Simulation summary

formula & symmetry & case & method & remark & result \\
\hline
purple gold & Fm$\bar{3}$m & boron trapped by the aluminum vacancy, B coordinated by 7 Al + 1 Au, with an Au_Al antisite, including the vacancy formation energy, μ_B from α-rhombohedral B, μ_Al of elemental Al & RPBE on rescaled r2SCAN geometries & not checked against measurements & solution energy without ZPE correction 2.20 eV \\
trimolybdenum silicide & Pm$\bar{3}$n & iridium at the molybdenum position & optB86b-vdW on r2SCAN geometries & not checked against measurements & Ir impurity formation energy, referenced to bulk Ir and bulk Mo 0.87 eV \\
HfC & Fm-3m & interstitial Li & RPBE on r2SCAN geometries & not checked against measurements & solution energy of Li relative to bulk Li 3.64 eV \\
ScAl & Pm$\bar{3}$m & palladium at the scandium position, element-rich limits at μ$_i$ = μ$_i$(pure element) or where a vacancy formation energy reaches zero, other compounds neglected & DFT (r2SCAN) & not checked against measurements; may not be converged with the cell's size & solution energy of Pd under Sc-rich conditions, relative to bulk Pd -0.46 eV; solution energy of Pd under Al-rich conditions, relative to bulk Pd -1.45 eV \\